First-principles data

At the r²SCAN level, orthorhombic MoNbN2 (Pmc21, orthorhombic) shows a room-temperature resistivity of 27.8 μΩ·cm.

According to PBEsol, TaHfMo2P4 (Amm2) has a room-temperature resistivity of 27.8 μΩ·cm.